At the r2SCAN-D4//ωB97X-D3(BJ) level, the gas-phase dissociative ionization e⁻ + PEt → P⁺ + C2H5 + 2 e⁻ (remark: not checked against measurements) shows a thermochemical onset at 0 K of 13.13 eV. At the rev-vdW-DF2 level, the reaction Rh(EtCp)(CO)2* + O* → Rh(CO)2* + cyclo[C(CH2CH3)(O)CHCHCHCH]* on Rh(111) (remark: this method missed its lab check; the saddle is only one stage's, and another may be higher; DFT didn't follow the whole path) shows an E$_a$ relative to separately adsorbed reactants of 1.77 eV. According to HSE06 (partly with r2SCAN force constants) + T-matrix and Boltzmann transport, a carbon-for-oxygen substitution (C$_\text{O}$) in beta-Ga$_2$O$_3$ (threefold-coordinated O site (two tetrahedral Ga neighbors), +4 charge state, C relaxed off-site, resembling an interstitial-vacancy pair, free-carrier scattering neglected, defect concentration 1×10²⁰ cm⁻³, directionally averaged) (remark: the same calculation in r2SCAN missed its lab check on dopants that give free carriers; rough, as an atom is too loosely held to be harmonic) has a LTC at 300 K with the defect modelled solely by its mass difference ΔM of 16.2 W/m·K. According to ωB97M(2)//PBE0-D3(BJ), the gas-phase reaction AlH(N(CH3)2)2 → AlH(N(CH3)2) + N(CH3)2 (remark: not checked against measurements) has a reaction enthalpy Δ$_r$H at T = 298 K of 387.6 kJ/mol. According to hybrid DFT (HSE06), silicon in an interstitial position (Si$_\text{i}$) in wurtzite BeO (μ$_i$ = μ$_i$(pure element) for every species) (remark: a lower state may be missing; not checked against measurements) has a formation energy at the VBM for charge state -2 of 26.52 eV. At the r2SCAN ΔSCF level, Zr on Si's site next to interstitial O in alpha-quartz SiO2 (P3221) (charge 0, atom: O with 1 O at 1.52 Å and 1 Zr at 2.04 Å, part of the defect) (remark: such values missed their lab check) shows an O 1s BE shift due to initial-state effects, relative to the perfect lattice of 1.26 eV. According to rev-vdW-DF2, Ru(10-11) slab with a NH$_3$ adsorbate layer (lateral cell area: 0.93 nm²) has a Φ at 4.3 adsorbates per nm² of 2.60 eV, a Bader net charge per adsorbed species (mean) at 4.3/nm² of 0.04 e, a Φ at 5.4 adsorbates per nm² of 2.48 eV, a Bader net charge per adsorbed species (mean) at 5.4/nm² of 0.01 e, a Φ at 6.5 adsorbates per nm² of 2.42 eV and a Bader net charge per adsorbed species (mean) at 6.5/nm² of -0.02 e. According to HSE06 on r2SCAN geometries, a Ga atom (bonded to 4 O; 3.73 Å from the defect) at an O vacancy holding two H (charge +2; as one H on metal and a hydroxyl; the missing O was bonded to 4 Zn; nearest metals Zn at 2.0 Å, Zn at 2.3 Å, Zn at 2.3 Å, Zn at 2.3 Å and Zn at 3.5 Å) in amorphous oxide with a metal composition of In:Ga:Zn = 1:1:4 (remark: such values missed their lab check; a learned potential made the glass) has a ⁷¹Ga quadrupole coupling constant (C_Q) of 16.9 MHz. At the PBEsol ΔSCF on r2SCAN+rVV10 geometries level, an N atom (bonded to 2 C and Si, and to Ga of the surface) of intact adsorbed SiH(NMe2)3 on amorphous InGaZnO$_4$ with 6.9 OH groups/nm² (adsorption density 0.86 nm⁻²) (remark: its lab check passed, but had no case like this; one small patch, and a learned potential made the glass; the surface is metastable, as it has a lower form; at best metastable, as a reacted form is lower) shows a binding energy E$_b$ of the nitrogen 1s level with respect to the vacuum level of the surface without adsorbates (calibrated to one measured line) of 404.18 eV. At the DFT (r2SCAN) level, a phosphorus-for-oxygen substitution (P$_\text{O}$) in rock-salt MgO (spin magnetic moments of 1 and 0 μB in charge states +4 and +3, respectively) (remark: it has rearranged away from the named sites; one charge is never the lowest (negative U); an unsure charge correction; such barriers missed their lab check, and real ones can be far lower) shows a classical barrier for hole capture at charge state +3 (configuration-coordinate diagram) of 0.10 eV and a hole capture barrier from Marcus theory (initial charge state +3) of 0.10 eV. According to DD-r2SCAN, interstitial Si in diamond cubic Si (Fd-3m) (in its lowest form at each charge) has a lowest principal value of the force dipole tensor at defect charge q = -1, Fermi level at the top of the valence band (positive when it dilates the crystal) of 0.1 eV, a median eigenvalue of P$_{ij}$ for q = -1 and E$_F$ = E$_v$ (positive = lattice expansion) of 8.4 eV and a largest elastic dipole eigenvalue at charge -1, Fermi energy at the valence-band maximum (positive if the lattice expands) of 11.7 eV. At the PBE0-D3(BJ)//ωB97X-D3(BJ) level, the gas-phase reaction Hf(MeCp)2(CH3)2 + Si(OH)2(OSiH3)2 → Hf(OSi(OH)(OSiH3)2)(MeCp)(CH3)2 + MeCpH (second reactant: a molecular model of a geminal silanol; surface modeled: silica; MeCpH: 1-methylcyclopentadiene) (remark: not checked against measurements) shows an enthalpy change of the reaction at 298 K of -19.4 kJ/mol.